Calculated properties

According to PBEsol, VTaC2 (I41/amd) (ε_[100] = +1%, uniaxial) has a density of states within about 0.2 eV of the Fermi level of 0.501 states/eV per atom, an energy relative to the unstrained cell of 2.079 meV/atom and a uniaxial stress, positive in tension of 6.490 GPa.
At the TPSS level, Fe3PdN (Pm-3m) (+3% biaxial strain in the (001) plane, other dimensions held) shows a density of states within about 0.2 eV of the Fermi level of 0.769 states/eV per atom, a spin polarisation near the Fermi level of -71.39 % and a largest spin moment on one atom of 2.709 μB.
According to WC, MnFeNi6 (P4/mmm) has a density of states within about 0.2 eV of the Fermi level of 0.779 states/eV per atom, a spin polarisation near the Fermi level of -28.05 % and a largest spin moment on one atom of 3.147 μB.
At the r2SCAN level, a two-dimensional structure of MoPtS4 shows a density of states within about 0.2 eV of the Fermi level of 0.755 states/eV per atom.
According to PBEsol, ScTaNb2Mn2 (Imm2) ((001) plane strained biaxially by -3%) has a density of states within about 0.2 eV of the Fermi level of 0.684 states/eV per atom, an energy relative to the unstrained cell of 19.05 meV/atom and a mean in-plane stress, positive in tension of -6.475 GPa.
According to PBE, ZrTiSe4 (P-4m2) (at 3 GPa) (remark: doubtful) has a density of states within about 0.2 eV of the Fermi level of 0.116 states/eV per atom.
According to r2SCAN, Ta5Al2C3 (R-3m) ((0001) plane strained biaxially by +1%) has a density of states within about 0.2 eV of the Fermi level of 0.199 states/eV per atom, an energy relative to the unstrained cell of 3.839 meV/atom and a mean in-plane stress, positive in tension of 4.310 GPa.
According to PBE, Na2I3 (R-3c) (under 8 GPa pressure) has a density of states within about 0.2 eV of the Fermi level of 0.626 states/eV per atom.